Simulation summary

4H-silicon carbide (space group P6$_3$mc), substitutional hafnium impurity at the carbon site, 4H, C h-site, q = 0, off-site relaxed Hf, akin to an interstitial plus adjacent vacancy, n$_{def}$ = 1 × 10^20 cm^-3, BTE-RTA, T = 300 K | HSE06 (partly with r2SCAN force constants) + T-matrix and Boltzmann transport (remark: the same calculation in r2SCAN missed its lab check; from a small supercell, whose images affect the defect strongly) | frequency up to which the spectral thermal conductivity integrates to 50% of κ$_{lat}$: 2.6 THz | MFP at the 50% point of the phonon thermal conductivity accumulation function: 200 nm